formula & space group & case & functional & result \\
\hline
tetragonal MoAgPt & I4mm & - & PBEsol & electronic density of states near the Fermi level (within about 0.2 eV) 0.554 states/eV per atom; Fermi velocity averaged over the Fermi surface 5.439 10⁵ m/s; shear modulus (VRH average) 94.45 GPa; Young's modulus (Voigt–Reuss–Hill average) 246.4 GPa; elastic tensor component C11 394.6 GPa; elastic tensor component C12 90.86 GPa \\
rhombohedral GeC (germanium carbide) & R-3m & (0001) in-plane biaxial strain of -1% & r2SCAN & lowest optical-branch frequency at the BZ center (negative for an imaginary mode) 141.3 cm^-1; average lattice thermal conductivity at 300 K 164.6 W m-1 K-1; phonon thermal conductivity perpendicular to the c-axis at 300 K 176.1 W m-1 K-1; c-axis component of the lattice thermal conductivity tensor at 300 K 141.6 W m-1 K-1; directionally averaged lattice thermal conductivity at 300 K without isotope scattering 263.1 W m-1 K-1 \\
ScHf2Zr2 & C2/m & - & PET-OMAD-S (machine-learned potential) & mean atomic volume 22 Å^3/atom \\
tetragonal Ti2VSi2 & P4/mbm & uniaxial strain ∥ [110]: +1%, transverse dimensions constant & HSE06 & electronic density of states near the Fermi level (within about 0.2 eV) 0.360 states/eV per atom; E_strain 1.545 meV atom⁻¹; uniaxial stress (tension positive) 3.414 GPa \\